Calculated properties

compound; symmetry; case; theory; remark; result
dititanium nitride; P4_2/mnm, No. 136; V_Ti–Cl complex, 5 Ti and 4 N around the chlorine atom; r2SCAN meta-GGA; "not checked against measurements; the lowest interstitial has a host atom off its site, which may take a high barrier to reach; in the undisturbed crystal it would dissolve less, bind to vacancies more strongly and perhaps move faster"; "ZPE-uncorrected E_bind(Cl_i–vacancy) with attraction taken as positive 2.53 eV; vacancy trapping energy of interstitial chlorine with zero-point correction (positive when trapping is favorable) 2.54 eV"
dinickel silicide; Pnma, No. 62; V_Ni–Cl complex, most stable of the nonequivalent Ni vacancy sites, Cl neighboring 8 Ni, one Si displaced from its regular site to a lattice site of Ni; RPBE on rescaled r2SCAN geometries; "not checked against measurements; the small cell strains the interstitial, raising its energy; includes the vacancy's move to another kind of site"; "ZPE-uncorrected E_bind(Cl_i–vacancy) with attraction taken as positive 1.96 eV; Cl–vacancy binding energy (relative to interstitial Cl, positive for attraction, with r2SCAN ZPE correction) 1.97 eV"
Nb4N3; I4/mmm, No. 139; V_Nb–Cl complex, energetically most favorable Nb site, Cl adjacent to 5 Nb and 8 N; RPBE on rescaled r2SCAN geometries; not checked against measurements; "ZPE-uncorrected E_bind(Cl_i–vacancy) with attraction taken as positive 2.58 eV; Cl–vacancy binding energy (relative to interstitial Cl, positive for attraction, with r2SCAN ZPE correction) 2.58 eV"
tantalum mononitride; P-6m2, No. 187; V_Ta–Cl complex, 6 N and 7 Ta around the chlorine atom; RPBE on rescaled r2SCAN geometries; "not checked against measurements; the small cell strains the interstitial, raising its energy"; "ZPE-uncorrected E_bind(Cl_i–vacancy) with attraction taken as positive 5.41 eV; Cl–vacancy binding energy (relative to interstitial Cl, positive for attraction, with r2SCAN ZPE correction) 5.44 eV"